## Ruddlesden-Popper Ba2ZrO4, 3 GPa
HSE06 hybrid DFT results
calculated minimum direct energy gap: 4.808 eV